Calculated properties

Crystal, Space group, Case, Method, Remark, Result
Pd3S, #63, -1.5% strain applied along the [100] axis, HISS, -, "near-Fermi-level density of states (DOS, window half-width ≈ 0.2 eV) 0.163 states/eV per atom"
Cu8V, #139, +3% strain applied along the [001] axis, DFT (PBEsol), not the ground state, "near-Fermi-level density of states (DOS, window half-width ≈ 0.2 eV) 0.703 states/eV per atom; spin polarization near the Fermi level 36.85 %; maximum site-projected spin moment 1.676 Bohr magnetons; strain energy 2.065 meV per atom; σ_uniaxial (tensile > 0) 2.330 GPa"
NiCo4RuNb4, #123, -, DFT-LDA, -, "near-Fermi-level density of states (DOS, window half-width ≈ 0.2 eV) 1.291 states/eV per atom; spin polarization near the Fermi level -0.85 %; maximum site-projected spin moment 0.602 Bohr magnetons"
TaNbPd, P4/nmm, "-4.5% biaxial strain in the (001) plane, other dimensions held", DFT (r2SCAN), -, "near-Fermi-level density of states (DOS, window half-width ≈ 0.2 eV) 0.635 states/eV per atom; strain energy 111.1 meV per atom; ⟨σ_∥⟩ (tension positive) -25.83 GPa"